First-principles data

[HISS] an O vacancy with added Cl near the interface of amorphous HfO2 on amorphous SiO2, 5.5 Å into the amorphous HfO2 from interface 1 (remark: one site in one model; the glass itself may hold the carrier; includes a wider rearrangement of the stack; its depth differs with its charge; the same calculation in HSE06 missed its lab check): thermodynamic charge-state transition energy (0/-1) measured from the valence band top of amorphous HfO₂ = 5.83 eV